* Pd5In (R32, #155), in the unit cell of Ag5In: DFT-r2SCAN basal-plane resistivity due to electron-phonon scattering at 300 K 13.30 μΩ-cm, c-axis electron-phonon resistivity at 300 K 24.69 μΩ-cm, electron-phonon coupling strength λ 0.234, electron mean free path (EMFP) at 300 K 9.751 nm
* CaIrGa3 (I4mm, #107): DFT-r2SCAN basal-plane resistivity due to electron-phonon scattering at 300 K 23.77 μΩ-cm, c-axis electron-phonon resistivity at 300 K 32.47 μΩ-cm, electron-phonon coupling strength λ 0.761, electron mean free path (EMFP) at 300 K 4.994 nm
* Ti6In2P (P-62m, #189): DFT-r2SCAN basal-plane resistivity due to electron-phonon scattering at 300 K 115.5 μΩ-cm, c-axis electron-phonon resistivity at 300 K 17.98 μΩ-cm, electron-phonon coupling strength λ 0.194, electron mean free path (EMFP) at 300 K 6.089 nm
* NbCu (P4/mmm): DFT-r2SCAN basal-plane resistivity due to electron-phonon scattering at 300 K 11.76 μΩ-cm, c-axis electron-phonon resistivity at 300 K 24.03 μΩ-cm, electron-phonon coupling strength λ 0.679, electron mean free path (EMFP) at 300 K 4.706 nm
* Co2Zn2Si (P-3m1, #164), in the unit cell of Co2Al2Si: DFT-r2SCAN basal-plane resistivity due to electron-phonon scattering at 300 K 12.26 μΩ-cm, c-axis electron-phonon resistivity at 300 K 30.30 μΩ-cm, electron-phonon coupling strength λ 0.229, electron mean free path (EMFP) at 300 K 8.742 nm
* Ta2NiAl3 (R-3m, #166): DFT-r2SCAN basal-plane resistivity due to electron-phonon scattering at 300 K 23.36 μΩ-cm, c-axis electron-phonon resistivity at 300 K 18.27 μΩ-cm, electron-phonon coupling strength λ 0.236, electron mean free path (EMFP) at 300 K 7.851 nm
* ZrNi2Si2 (I4/mmm, #139), +1.5% strain along the [001] axis, no transverse cell relaxation: DFT-r2SCAN basal-plane resistivity due to electron-phonon scattering at 300 K 16.88 μΩ-cm, c-axis electron-phonon resistivity at 300 K 9.065 μΩ-cm, electron-phonon coupling strength λ 0.298, electron mean free path (EMFP) at 300 K 8.274 nm
* TaRu (P4/nmm, #129): DFT-PBEsol basal-plane resistivity due to electron-phonon scattering at 300 K 31.96 μΩ-cm, c-axis electron-phonon resistivity at 300 K 68.68 μΩ-cm, electron-phonon coupling strength λ 0.893, electron mean free path (EMFP) at 300 K 3.471 nm
* HfNi6Sb (P4/mmm): DFT-r2SCAN basal-plane resistivity due to electron-phonon scattering at 300 K 24.90 μΩ-cm, c-axis electron-phonon resistivity at 300 K 48.26 μΩ-cm, electron-phonon coupling strength λ 0.179, electron mean free path (EMFP) at 300 K 8.822 nm
* Zr2Al (I4/mcm, #140): DFT-r2SCAN basal-plane resistivity due to electron-phonon scattering at 300 K 52.04 μΩ-cm, c-axis electron-phonon resistivity at 300 K 32.29 μΩ-cm, electron-phonon coupling strength λ 0.542, electron mean free path (EMFP) at 300 K 3.251 nm [measured: Zr2Al (phase not stated): resistivity = 80 μΩ cm (293 K)]
* NbPt2Zn3 (P4/mmm, #123): DFT-r2SCAN basal-plane resistivity due to electron-phonon scattering at 300 K 9.930 μΩ-cm, c-axis electron-phonon resistivity at 300 K 12.78 μΩ-cm, electron-phonon coupling strength λ 0.222, electron mean free path (EMFP) at 300 K 18.24 nm
* Ti3AsN2 (P63/mmc, #194), in the unit cell of Ti3AuN2: DFT-PBEsol basal-plane resistivity due to electron-phonon scattering at 300 K 52.68 μΩ-cm, c-axis electron-phonon resistivity at 300 K 41.20 μΩ-cm, electron-phonon coupling strength λ 0.833, electron mean free path (EMFP) at 300 K 2.546 nm
* Ti2S (P-3m1, #164): DFT-PBEsol basal-plane resistivity due to electron-phonon scattering at 300 K 52.08 μΩ-cm, c-axis electron-phonon resistivity at 300 K 36.85 μΩ-cm, electron-phonon coupling strength λ 0.217, electron mean free path (EMFP) at 300 K 6.651 nm [measured: Ti2S (Pnnm): resistivity = 300 μΩ cm (293 K)]
* TiW3N4 (P-6m2, #187): DFT-PBEsol basal-plane resistivity due to electron-phonon scattering at 300 K 19.04 μΩ-cm, c-axis electron-phonon resistivity at 300 K 180.4 μΩ-cm, electron-phonon coupling strength λ 0.652, electron mean free path (EMFP) at 300 K 3.853 nm
* BaLuTe2 (R-3m, #166), in the unit cell of BaLaTe2: DFT-r2SCAN basal-plane resistivity due to electron-phonon scattering at 300 K 39.42 μΩ-cm, c-axis electron-phonon resistivity at 300 K 49.56 μΩ-cm, electron-phonon coupling strength λ 0.370, electron mean free path (EMFP) at 300 K 5.909 nm
* SrMg6Y (P4/mmm, #123): DFT-PBEsol basal-plane resistivity due to electron-phonon scattering at 300 K 24.29 μΩ-cm, c-axis electron-phonon resistivity at 300 K 19.18 μΩ-cm, electron-phonon coupling strength λ 0.380, electron mean free path (EMFP) at 300 K 6.081 nm